{"formula": "Ba2SrCaZr2Nb2O12", "sg": "#148", "xc": "DFT (r2SCAN)", "atomic volume [Å³/atom]": 14.4}
{"formula": "ZrCoAl5", "sg": "#123", "xc": "DFT (r2SCAN)", "theoretical E_gap [eV]": 0.00}
{"formula": "TlRhO3", "sg": "#62", "xc": "hybrid DFT (HSE06)", "theoretical smallest direct gap [eV]": 0.66, "theoretical E_g (with SOC) [eV]": 0.67}
{"formula": "Zn2(NH2)F3", "sg": "Cmcm", "xc": "DFT (r2SCAN)", "K_0 [GPa]": 23}
{"formula": "SmZr2N3", "sg": "#12", "xc": "DFT (r2SCAN)", "K_0 [GPa]": 223}
{"formula": "MgTi2N(0001) surface", "sg": "#164", "xc": "DFT (r2SCAN)", "remark": "on (0001), next to Mg", "r²SCAN co-adsorption energy of adjacent H2O fragments [eV]": -2.55}
{"formula": "Th2BiSe", "sg": "#166", "xc": "r2SCAN+rVV10", "K_0 [GPa]": 90}
{"formula": "Co4Al2CAs(001) surface", "sg": "#99", "xc": "PET-MAD, on structures that it relaxed and DFT didn't", "remark": "on the Co2C side of (001), O next to Co, H to C", "dissociative adsorption barrier of gas-phase H2O (MLIP, on MLIP-relaxed structures) [eV]": 1.27, "dissociation barrier of adsorbed H2O (MLIP, on MLIP-relaxed structures) [eV]": 1.34, "E_TS for H2O dissociation (relaxed and evaluated with an ML potential) [eV]": 1.27, "E_ads(dissociated H2O, adjacent fragments, MLIP//MLIP) [eV]": 1.05}